a shorted capacitor of wurtzite Al0.75Y0.25N (0001) between N-ended TaN(111) electrodes (8 cation planes thick, ordered alloy with zigzag chains of the rarer cation, rock-salt TaN strained to fit the film, abrupt single-domain model, at the interface that the polarization points toward) was studied in r2SCAN+rVV10 (remark: not checked against measurements; the electrode is strained by up to 7.8%; an electrode reconstructed), where its number of contacts per unit area between film Al and electrode Ta atoms equals 8.1 per nm², its shortest distance from a film aluminum atom to an electrode tantalum atom equals 3.39 angstrom, its avg. contact length, film Al to electrode Ta equals 3.43 angstrom, its number of contacts per unit area between film Y and electrode Ta atoms equals 8.1 per nm², its shortest distance from a film yttrium atom to an electrode tantalum atom equals 3.54 angstrom and its avg. contact length, film Y to electrode Ta equals 3.64 angstrom.